DFT results

- reaction of BBr3 with HI to form BBr2I and HBr in the gas phase: transition-state theory with Eckart tunneling on ωB97M-V//ωB97X-D3(BJ) (remark: this method missed its lab check on rates) base-10 logarithm of the limiting high-pressure rate constant k∞ in cm³ molecule⁻¹ s⁻¹ at 100 °C -26.8, base-10 logarithm of the limiting high-pressure rate constant k∞ in cm³ molecule⁻¹ s⁻¹ at 200 °C -23.9, base-10 logarithm of the limiting high-pressure rate constant k∞ in cm³ molecule⁻¹ s⁻¹ at 300 °C -21.9, base-10 logarithm of the limiting high-pressure rate constant k∞ in cm³ molecule⁻¹ s⁻¹ at 400 °C -20.5